Simulation summary

According to r2SCAN, the (100) facet of Mg2CuInS4 (space group I-42m, No. 121) (5.6 Å film) has an E_surf of 1.13 J m-2.

According to PBEsol, the (010) facet of PdTeSe (space group P2_1/m, No. 11) (9.8 Å film) has an E_surf of 0.81 J m-2.

According to r2SCAN, the (10-11) facet of corundum-type V2O3 (4.0 Å film) has an E_surf of 1.67 J m-2.

According to PET-OMat-S (machine-learned potential), the (001) surface of MgRhZn (space group I4/mmm) (13.6 Å film) has an E_surf of 0.70 J m-2.

At the r2SCAN level, the (110) facet of LiInF3 (space group P-1, No. 2) (8.8 Å film) (remark: doubtful: it includes the strain energy of another functional's geometry) shows an E_surf of 0.83 J m-2.

According to rMS-RPBEl, the (110) facet of ScHfCuGa (space group F-43m, No. 216) (9.2 Å film) (remark: doubtful: it includes the strain energy of another functional's geometry) has an E_surf of 1.42 J m-2.

According to r2SCAN, the (100) surface of Mg2HfGa5 (space group I4/mmm) (10.0 Å film) has an E_surf of 0.97 J m-2.

According to HSE06, the (010) facet of NbW3Mo (space group Fmm2, No. 42) (6.7 Å film) (remark: doubtful: it includes the strain energy of another functional's geometry) has an E_surf of 3.53 J m-2.

According to PET-OMat-S (machine-learned potential), the (11-20) surface of CdBiSb (space group P3m1) (10.6 Å film) has an E_surf of 0.26 J m-2.

At the vdW-DF3-opt1 level, the (010) facet of HgZn4S2Te3 (space group Cm, No. 8) (8.3 Å film) (remark: doubtful: it includes the strain energy of another functional's geometry) shows an E_surf of 0.35 J m-2.

According to r²SCAN+SOC, the (100) facet of LaTaGe (space group P4/nmm, No. 129) (8.1 Å film) (remark: doubtful: it includes the strain energy of another functional's geometry) has an E_surf of 1.52 J m-2.

According to LDA, the (110) surface of MgZrCo2 (space group Fm-3m) (8.6 Å film) (remark: doubtful: it includes the strain energy of another functional's geometry) has an E_surf of 2.04 J m-2.

According to LDA, the (100) surface of K2CdSnS4 (space group C2) (7.1 Å film) (remark: doubtful: it includes the strain energy of another functional's geometry) has an E_surf of 0.34 J m-2.

At the HSE06 level, the (100) surface of IrPt8 (space group I4/mmm) (8.3 Å film) (remark: doubtful: it includes the strain energy of another functional's geometry) shows an E_surf of 2.08 J m-2.

At the BEEF-vdW level, the (10-10) facet of Ti5Co (space group P6_3/mmc, No. 194) (4.7 Å film) (remark: doubtful: it includes the strain energy of another functional's geometry) shows an E_surf of 1.85 J m-2.

At the PBEsol level, the (010) facet of GaAlSSe2 (space group Cc, No. 9) (23.0 Å film) shows an E_surf of 0.38 J m-2.

According to PET-OMat-S (machine-learned potential), the (100) facet of CaMnRuGe2 (space group I-4m2, No. 119) (8.0 Å film) has an E_surf of 1.37 J m-2.

At the mBEEF level, the (010) facet of MgCdZnTe3 (space group Cm, No. 8) (8.9 Å film) (remark: doubtful: it includes the strain energy of another functional's geometry) shows an E_surf of 0.27 J m-2.

At the HISS level, the (100) facet of MgLaZnIn2 (space group I-4m2, No. 119) (6.7 Å film) (remark: doubtful: it includes the strain energy of another functional's geometry) shows an E_surf of 1.04 J m-2.

According to HSE06, the (110) facet of ordered Cd0.5Hg0.5S (space group I-42d, No. 122) (4.1 Å film) has an E_surf of 0.23 J m-2.

At the PET-OMAD-S (machine-learned potential) level, the (100) facet of RbSrCl2Br (space group P4/mbm, No. 127) (11.4 Å film) shows an E_surf of 0.22 J m-2.

At the r2SCAN level, the (001) facet of Pd2Ni (space group I4/mmm, No. 139) (10.9 Å film) (remark: doubtful: it includes the strain energy of another functional's geometry) shows an E_surf of 1.59 J m-2.

At the rev-vdW-DF2 level, the (100) facet of Sc5AsSe4 (space group Immm, No. 71) (3.8 Å film) (remark: doubtful: it includes the strain energy of another functional's geometry) shows an E_surf of 1.04 J m-2.

At the r2SCAN level, the (100) surface of MnNi4Ge (space group C2/m) (15.0 Å film) shows an E_surf of 2.25 J m-2.

At the PET-OMat-S (machine-learned potential) level, the (001) facet of Pd2Ag5 (space group C2/c, No. 15) (3.7 Å film) shows an E_surf of 1.09 J m-2.

At the EAM (force field) level, the (0001) facet of TaNi3 (space group R-3m, No. 166) (12.8 Å film) shows an E_surf of 2.07 J m-2.

According to HSEsol, the (010) facet of In3Al2P3Sb2 (space group Cm, No. 8) (4.2 Å film) (remark: doubtful: it includes the strain energy of another functional's geometry) has an E_surf of 0.54 J m-2.

At the r2SCAN level, the (110) surface of ZrV2Ru3 (space group P4/mmm) (6.3 Å film) shows an E_surf of 2.53 J m-2.

At the WC level, the (010) facet of BaMg2S3 (space group Immm, No. 71) (7.7 Å film) (remark: doubtful: it includes the strain energy of another functional's geometry) shows an E_surf of 0.58 J m-2.

At the PET-OMat-S (machine-learned potential) level, the (100) surface of β-MoB (space group Cmcm) (4.7 Å film) shows an E_surf of 3.52 J m-2.

According to r2SCAN, the (110) facet of Mg2ScZn (space group P4mm, No. 99) (13.3 Å film) has an E_surf of 0.97 J m-2.

At the PBEsol level, the (10-11) facet of Li2ZrF6 (space group P-31m, No. 162) (6.3 Å film) shows an E_surf of 0.32 J m-2.